Simulation summary

With CCSD(T)//ωB97X-D3(BJ), we obtain for the formation of the NbCl4⁺/F⁻ ion pair in electron collisions with free NbFCl4 molecules (remark: not checked against measurements; some of this molecule's thresholds have a large triples correction) a reaction threshold energy from thermochemistry at 0 K of 8.95 eV.
Calculations on the (Ca_Al + Mg_Al) complex in w-AlN (charge -1, spin 1/2, about Cs symmetry, nucleus: Al with 4 N at 1.89 Å, 4.15 Å from the atom with the most spin, mean of 2 alike) with r²SCAN on HSE06 geometries (remark: the isotropic part lacks core polarization) yield a ²⁷Al isotropic hyperfine coupling constant of 0.54 MHz and a ²⁷Al dipolar hyperfine coupling b (A∥ = a_iso + 2b) of 0.24 MHz.
With PBEsol ΔSCF on r²SCAN+rVV10 geometries, we obtain for an N atom (in C9H17N2Zr; bonded to 2 C and Zr, and to Hf of the surface; one of 2 alike) of the adsorbed product of the step O-H* + ZrCp(NMe2)3 → O-Zr(C5H5)(NMe2)2* + HNMe2 on surface-hydroxylated m-HfO2(-111) (2.3 OH_t and 2.3 OH_br per nm²) (at a coverage of 0.76/nm²) (remark: not checked against measurements; the product may have lower forms) a N 1s core-level shift (CLS) vs. gas-phase CpZr(NMe2)3 N bonded to 2 C and Zr, mean of 3 alike atoms of 0.19 eV.
With PBEsol on HSE06 geometries, we obtain for Al on Ga's site next to Mn on Ga's site in wurtzite GaN (space group P63mc) (charge 0, spin 2, about Cs symmetry, nucleus: Ga with 4 N at 1.95 Å, 3.18 Å from the atom with the most spin, mean of 2 alike) (remark: the sign means little, as η is near 1) a nuclear quadrupole coupling constant (NQCC) of gallium-69 of -2.21 MHz.
With DD-PBE0, we obtain for H interstitial in amorphous In-Hf-Zn-O (In:Hf:Zn = 3:1:2) (remark: a learned potential made the glass; not checked against measurements) a standard deviation of ε(+1/-1) across sites (hydride only for q = -1) of 0.19 eV.
With DFT-r2SCAN, we obtain for C on O's site near the interface of amorphous Al2O3 on bixbyite In2O3(001) (6.2 Å into the bixbyite In2O3 from interface 1) (remark: one site in one model; shallow levels aren't counted; a nearby site is lower; a lower state of another sort isn't counted; includes a wider rearrangement of the stack; its depth differs with its charge) an equilibrium charge state (EF at the VBM of bixbyite-phase In2O3) of 6 e and a ground-state defect charge q for εF at the conduction-band minimum of In2O3 (bixbyite) of 2 e.
With DFT-PBEsol, we obtain for the band of the antisymmetric N-H stretch of NH2 bonded to Hf (the higher in wavenumber of 2 such; one mode per cell) at the reacting site after the step N-HfCl2(NH2)* + NH3 → N-HfCl(NH2)2* + HCl (earlier: HfCl4 binds at N-H and loses Cl as HCl, then NH3 replaces the grafted group's Cl with NH2, releasing HCl) on β-Si3N4(0001) surface terminated with 6.0 NH2 and 6.0 NH per nm² (supercell cross-section 1.5 nm²) (remark: the product may have lower forms) a d_avg of the bonds involved in the stretching mode of 1.023 Å.
Calculations on a Zn atom (neighbours O at 1.91, 2.01, 2.07 and 2.08 Å; nearest metal Ga at 3.08 Å; 2.51 Å from the defect) at interstitial H (charge +1; as a hydroxyl; nearest metals Zn at 2.5 Å, Zn at 2.5 Å, In at 2.6 Å, In at 2.7 Å and In at 2.8 Å) in amorphous In-Ga-Zn oxide (In:Ga:Zn = 1:3:2) with LAK on r²SCAN geometries (remark: such values missed their lab check; a learned potential made the glass) yield a ⁶⁷Zn C_Q of -17.5 MHz and an electric field gradient asymmetry parameter of 0.76.
With DD-PBE0 on HSE06 geometries, we obtain for Be on C's site next to Mg on C's site in C (space group Fd-3m) (charge +1, spin 1/2, about Cs symmetry, nucleus: C with 4 C at 1.54 to 1.55 Å, 2.39 Å from the atom with the most spin, mean of 2 alike) a ¹³C Fermi contact term a of 19.5 MHz, an anisotropic ¹³C HFC A_aniso (A∥ = A_iso + 2A_aniso) of 4.51 MHz and a N↑ − N↓ in the atom's Voronoi cell of 0.032 electrons.
Calculations on a Ga atom (bonded to 4 O at 1.83 to 1.91 Å) in gallium zinc oxide (amorphous, 2 Ga per 1 Zn) (undefected host, quenched structure no. 3) with r²SCAN with semicore states (remark: such values missed their lab check; a learned potential made the glass; the sign means little, as η is near 1) yield a ⁷¹Ga quadrupole coupling constant (C_Q) of -16.1 MHz.
Calculations on Mn_2 cluster on the clean Ta-terminated θ-TaN(0001) surface (lowest-energy flat-lying configuration) with DFT-PBEsol (remark: its magnetic state differs between methods) yield a shortest Mn-Mn internuclear distance in the cluster of 2.15 Å, a shortest bond length to surface Ta of 2.44 Å, a Σq_Bader over the cluster atoms of -0.54 e, a Σm_Hirshfeld over the cluster atoms (spin only) of 4.7 Bohr magnetons and an adhesion energy relative to the free cluster frozen in its supported geometry (positive = bound) of 7.44 eV.
Calculations on an O atom (neighbours Ga at 1.86 Å (which has 4 O), Ga at 1.90 Å (5 O), Zn at 1.96 Å (4 O); 3.1 Å from the defect) at an O vacancy holding two H (charge 0; as two H on metals; the missing O was bonded to 4 Zn; nearest metals Zn at 1.6 Å, Zn at 1.8 Å, Zn at 2.3 Å, Zn at 2.6 Å and Zn at 3.4 Å) in gallium zinc oxide (amorphous, 1 Ga per 2 Zn) with LAK ΔSCF on r²SCAN geometries (remark: not checked against measurements; a learned potential made the glass) yield an oxygen 1s core-level binding energy minus its mean value in the film without defects of -0.49 eV.
Calculations on the reaction Al-O + HCl → Al-Cl + H-O of one molecule with one Al-O bond in glassy HfAl2O5 (in the product, attacked Al[5O] on a representative 1.8 Å bond, leaving O[2Al, 1Hf] at 101° and 103° to the bond) with r²SCAN+rVV10 (remark: a learned potential made the glass; other bonds change too; the molecule falls apart with no barrier; the attacked bond doesn't fully break) yield an Al···O separation of the attacked centre and the leaving atom of 2.02 Å, an Al–Cl_mol distance at the attacked Al of 2.41 Å, an interatomic distance between the reacting molecule's Cl and the migrating H of 2.29 Å and an O(leaving)–H(transferred) distance of 0.98 Å.
With PBEsol ΔSCF on r²SCAN+rVV10 geometries, we obtain for a C atom (bonded to H, 2 C and Ru; one of 6 alike) of intact adsorbed Ru(EtCp)2 on bare, unpassivated (111) Cu2O (at a coverage of 0.81/nm²) (remark: its lab check passed, but had no case like this; another termination may be more stable; the surface is metastable, as it has a lower form) an EB(C 1s) (adsorbate-free surface E_vac = 0, calibrated to one experimental line) of 290.04 eV.
Calculations on a surface Al atom (bonded to 8 Al, and to Si of the adsorbate; 0.1 Å above the adsorbate-free surface's top heavy atom; one of 2 alike) beside the adsorbed product of the step SiH2Cl* → SiH2* + Cl* (earlier: SiH2Cl2 dissociates at its bond to Cl) on bare Al(111) (coverage 0.91 per nm²) with r²SCAN+rVV10 (remark: the product may have lower forms) yield a min. Al-Al bond distance of 2.71 Å, a longest Al–Al bond of 2.96 Å and a substrate–adsorbate bond distance d(Al–Si) of 2.47 Å.
With DFT-HSE06, we obtain for As on Si's site next to Se on Si's site in diamond cubic Si (space group Fd-3m) (in its lowest form at each charge) a defect relaxation volume in charge state +1 at EF = E_VBM of 8.5 Å³, a relaxation volume (charge state +1, electron reservoir at the CBM) of 5.6 Å³, a linear strain dependence of the formation energy under in-plane biaxial tension on (001), defect charge +1, Fermi level pinned at the valence band edge of -65 meV/%, a minimum ∂E_form/∂ε over orientations, uniaxial tension along [110] with lateral relaxation, charge state +1, Fermi level at Ev of -76 meV/% and a max. dE_f/dε over orientations (uniaxial stress ∥ [110], tensile ε > 0, q = +1, EF = E_VBM) of 15 meV/%.
With LAK on r²SCAN geometries, we obtain for an O atom (bonded to 4 Zn; 2.53 Å from the defect) at an O vacancy (charge +2; the missing O was bonded to 1 In and 2 Zn; nearest metals In at 2.1 Å, Zn at 2.3 Å, Zn at 2.4 Å, Zn at 3.1 Å and Zn at 3.1 Å) in amorphous In-Zn oxide (In:Zn = 1:5) (remark: such values missed their lab check; a learned potential made the glass) a ¹⁷O quadrupolar coupling constant C_Q of -1.67 MHz.
Calculations on a Ga atom (bonded to 5 O at 1.89 to 2.00 Å) in non-crystalline Ga2O3 (undefected host, quenched structure no. 8) with LAK on r²SCAN geometries (remark: such values missed their lab check; a learned potential made the glass) yield a ⁷¹Ga quadrupole coupling constant (C_Q) of -16.4 MHz.
With PBEsol (partly with r²SCAN force constants) + T-matrix and Boltzmann transport, we obtain for Sn_As in zinc-blende AsGa (q = +1, S = 2/2, without phonon–carrier scattering, n_def = 1×10²⁰ cm⁻³) (remark: the same calculation in r2SCAN missed its lab check on dopants that give free carriers; the defect's scattering is probably a little low; leaves out scattering by the defect's spin or reorientation; rough, as its electronic state depends on the k-points) a ⟨τph-def⁻¹⟩ at 0.5 THz (IFC perturbation only) of 0.070 ns⁻¹, a ⟨τph-def⁻¹⟩ at 1 THz (IFC perturbation only) of 1.5 ns⁻¹, a ⟨τph-def⁻¹⟩ at 1.5 THz (IFC perturbation only) of 18 ns⁻¹, a ⟨τph-def⁻¹⟩ at 2 THz (IFC perturbation only) of 67 ns⁻¹, a ⟨τph-def⁻¹⟩ at 3 THz (IFC perturbation only) of 67 ns⁻¹ and a ⟨τph-def⁻¹⟩ at 4 THz (IFC perturbation only) of 7.8 ns⁻¹.
With harmonic transition-state theory on RPBE//rev-vdW-DF2, we obtain for the dissociation step *N2 → 2 *N on the (110) facet of RuAl terminated by both Al and Ru a log10 kf(200 °C) in s⁻¹ of -12.0, a log10 kf(300 °C) in s⁻¹ of -7.8, a log10 kf(400 °C) in s⁻¹ of -4.9, a log10 of the reverse rate constant in s⁻¹ at 300 °C, per site at unit coverages of -10.2 and a log10 γ at 300 °C, γ = reaction probability per gas-surface collision of -18.9.
Calculations on a regular Si-O bond near the interface of SiO2 on the polar faces of 4H-SiC (model 3) (0.2 Å into the amorphous SiO2 from interface 1, the Si face, (0001), of 4H-SiC against SiO2, total charge 0, reaction: Si-O + HF → Si-F + H-O) with RPBE (remark: one path at one site in one model; not checked against measurements) yield an Ea,fwd of 0.75 eV, an ETS − EFS of 1.65 eV and a reaction energy of -0.90 eV.
Calculations on an In atom (bonded to 5 O; to 6 O without the defect; 3.64 Å from the defect) at interstitial H (charge -1; as H on metal; nearest metals In at 1.8 Å, Zn at 2.0 Å, In at 2.6 Å, Ga at 3.0 Å and Ga at 3.2 Å) in amorphous phase of In-Ga-Zn-O with 4:1:1 cation stoichiometry with DFT-r2SCAN (remark: not checked against measurements; a learned potential made the glass; usually not the lowest form at this charge; without the cell's charged background, about 0.2 eV higher per unit of positive charge; with the core hole its sign may differ) yield an initial-state chemical shift of the In 1s binding energy from its mean in the defect-free film of 0.20 eV and an In 1s BE shift (initial state only, same atom, defective minus pristine) of -0.11 eV.
Calculations on one triplet O2 molecule in glassy SiO_x at x = 1.5 (Si44O66 structural model) (at one cell's bottleneck, in a ring of 7 Si and 5 O atoms, centred 1.99 Å from the nearest atom of the undisturbed glass, closest contact O to O 2.43 Å) with r²SCAN on r²SCAN+rVV10 geometries (remark: not checked against measurements; the glass is a bond-switching model; the search can miss sites where the gas takes an electron or reacts) yield an overall permeation barrier along the optimal minimum-energy path (MEP) through the glass, referenced to the isolated gas species of 1.19 eV and a diffusion barrier (highest point on the lowest-barrier path through the glass, relative to the lowest-energy site) of 1.29 eV.
Calculations on a Si atom (bonded to 3 O and C, and to O of the surface) of intact adsorbed Si(nPr)(OMe)3 on hydroxylated anatase TiO2(001), with 4.7 terminal OH per nm² (coverage 0.78 per nm²) with r²SCAN on r²SCAN+rVV10 geometries (remark: the real surface's full reconstruction is left out) yield a ground-state q_Bader(Si) of 3.10 e, an atoms-in-molecules (AIM) charge on Si with the core vacancy present and its charge counted of 2.89 e and a number of electrons gained by the adsorbate on core-hole formation from Bader analysis, which overestimates the charge transfer of 0.31.
With PBEsol ΔSCF on r²SCAN+rVV10 geometries, we obtain for a surface Co atom (bonded to 9 Co, and to Cl and Ta of the adsorbate; 0.1 Å above the adsorbate-free surface's top heavy atom; one of 2 alike) beside intact adsorbed TaCl5 on clean Co(0001) (at a coverage of 1.19/nm²) (remark: its lab check passed, but had no case like this; its calibration, in a metal, may not carry over; about the mean of a spin-split line) a binding energy of the Co 2p3/2 photoemission line (zero at the Fermi level, calibrated using one measured line) of 778.22 eV.
Calculations on H2O2* → OOH* + H* on Ir(111) with 1.9 hfac ligands per nm² preadsorbed (1.61 nm² cell, hfac: hexafluoroacetylacetonate) with rev-vdW-DF2 (remark: this method missed its lab check on clean surfaces' barriers; the barrier may be far too high, as the path may not begin at the reactant's lowest pose; any barrier to entering the layer is left out; only an estimate, as no saddle converged; a reactant or product has no intact minimum; further bonds break past the saddle) yield a transition-state energy relative to the gas-phase reactant of -0.23 eV.
Calculations on Fe_i in 4H-CSi with DD-RSH-CAM (remark: a lower state may be missing; a charge may not be stable; a further charge may be stable; this method missed its lab check) yield a q_max (stable charge states) of 3 e.
With RPBE//rev-vdW-DF2, we obtain for H adatom on the mixed Ru/Si-terminated (110) surface of CsCl-type RuSi with 6.2 P per nm² preadsorbed (cell cross-section 0.97 nm^2) (remark: the same calculation in rev-vdW-DF2 missed its lab check on clean surfaces) a formation energy relative to H2(g) of 0.08 eV and a change in adsorption energy relative to the clean surface (positive = weaker binding) of 0.17 eV.
With LAK ΔSCF on r²SCAN geometries, we obtain for a Zn atom (neighbours O at 1.93, 1.95 and 2.18 Å; H at 1.60 Å; nearest metal Zn at 2.82 Å; 1.6 Å from the defect) at interstitial H (charge -1; as H on metal; nearest metals Zn at 1.6 Å, Zn at 1.8 Å, In at 2.6 Å, Ga at 3.1 Å and Ga at 3.4 Å) in amorphous phase of In-Ga-Zn-O with 2:3:1 cation stoichiometry (remark: not checked against measurements; a learned potential made the glass; usually not the lowest form at this charge; includes a lasting rearrangement of the glass; without the cell's charged background, about 0.2 eV higher per unit of positive charge) a zinc 2p core-level binding energy minus its mean value in the film without defects of 0.65 eV.
Calculations on an O atom (bonded to 1 Ga and 2 Zn; 3.12 Å from the defect) at an O vacancy (charge 0; the missing O was bonded to 4 Zn; nearest metals Zn at 1.6 Å, Zn at 1.7 Å, Zn at 1.8 Å, Zn at 1.8 Å and Ga at 3.5 Å) in amorphous phase of In-Ga-Zn-O with 1:1:4 cation stoichiometry with DFT-r2SCAN (remark: not checked against measurements; a learned potential made the glass; with the core hole its sign may differ) yield an initial-state chemical shift of the O 1s binding energy from its mean in the defect-free film of 0.18 eV and an O 1s BE shift (initial state only, same atom, defective minus pristine) of 0.02 eV.
With r²SCAN with HSE06 band edges, we obtain for Ge_S in ordered ZnSe0.25S0.75 (space group P-43m) (atomically ordered alloy, each species in equilibrium with its pure elemental phase) (remark: not checked against measurements) a formation energy ΔEf with the Fermi level at the center of the bandgap of 4.24 eV and a stable charge state q at midgap EF of 0.00 e.
Calculations on an oxygen vacancy (V_O) in the vicinity of the β-Ga2O3(-201)/amorphous SiO2 interface (layer: amorphous SiO2, distance from interface 2: 4.2 Å, bonded atoms: 2 Si) with TASK (remark: one site in one model; the same calculation in HSE06 missed its lab check) yield a defect transition energy (+2/+1) measured upward from the top of the β-Ga2O3 valence band of 2.28 eV and a defect transition energy (+1/0) measured upward from the top of the β-Ga2O3 valence band of 2.61 eV.